DFT results

With G0W0@HSE06, we obtain for tetragonal FeO (No. 139) a minimum spin-conserving direct band gap (HSE06+G0W0) of 2.83 eV, a splitting between majority- and minority-spin conduction band edges in HSE06-based G0W0 of 0.00 eV, a HSE06+G0W0 band gap of 2.43 eV and a VBM spin splitting (G0W0, HSE06 starting point) of 0.00 eV.